First-principles data

We ran r²SCAN on HSE06 geometries on N incorporated on the O sublattice in rutile germanium dioxide [#136] (charge 0, spin 1/2, about C2v symmetry, nucleus: Ge with 5 O at 1.86 to 1.92 Å and 1 N at 1.91 Å, 1.91 Å from the atom with the most spin, mean of 2 alike) and found that its ⁷³Ge quadrupolar coupling constant is 32.7 MHz and its spin-up minus spin-down electron count in the atom's Voronoi cell is -0.008 electrons.